First-principles data

Mg3V2O8 (magnesium vanadium oxide) [Cmce]
functional: Meep, on r²SCAN+U with the gap of HSE06
wire grid polariser extinction ratio (ER) at 248 nm: 3.1 dB
optical transmittance of the wire grid at a wavelength of 248 nm: 91 %

calcite-type VBO3
functional: Meep, on r²SCAN+U with the gap of HSE06
wire grid polariser extinction ratio (ER) at 248 nm: 1.2 dB
optical transmittance of the wire grid at a wavelength of 248 nm: 96 %

NiCa2TeO6 [P21/c]
functional: Meep, on r²SCAN+U with the gap of HSE06
wire grid polariser extinction ratio (ER) at 248 nm: 3.8 dB
optical transmittance of the wire grid at a wavelength of 248 nm: 87 %

GdVO4 [I41/amd]
functional: Meep, on r²SCAN+U with the gap of HSE06
wire grid polariser extinction ratio (ER) at 248 nm: 3.5 dB
optical transmittance of the wire grid at a wavelength of 248 nm: 89 %